Computed values

We ran WC on Sc3InGa2N6 (scandium indium gallium nitride) in C2/m (ordered C2/m structure with 53% unlike-atom pairs) (remark: doubtful: it includes the strain energy of another functional's geometry) and found that its energy relative to the ordered C2 structure is -0.569 meV per atom.
When Li2TaNbO6 (lithium tantalum niobium oxide) in C2/m is calculated with DFT (LDA) (remark: doubtful: it includes the strain energy of another functional's geometry), the energy relative to the ordered C2 structure is -0.035 meV per atom.
When HfZrN2 (hafnium zirconium nitride) in C2/m (ordered variant in C2/m) is calculated with LAK (remark: doubtful: it includes the strain energy of another functional's geometry), the energy relative to the ordered C2 structure is 0.159 meV per atom.
We ran DFT-PBEsol on Nb4AsP3 in Cm and found that its energy relative to the ordered C2 structure is -6.256 meV per atom.
We ran RPBE on SnGeTe2 in C2/m (ordered variant in R-3m) (remark: doubtful: it includes the strain energy of another functional's geometry) and found that its energy relative to the ordered C2 structure is -1.659 meV per atom.
When TaNb3P4 (tantalum niobium phosphide) in Cc (ordered Cc structure with 38% unlike-atom pairs) is calculated with DFT-PBEsol, the energy relative to the ordered C2 structure is 0.061 meV per atom.
When Cd2Sn2AsP3 in Pc is calculated with DFT-r2SCAN, the energy relative to the ordered C2 structure is 30.35 meV per atom.
We ran vdW-DF2 on Mg3Zn5O8 (magnesium zinc oxide) in Cm and found that its energy relative to the ordered C2 structure is 2.298 meV per atom.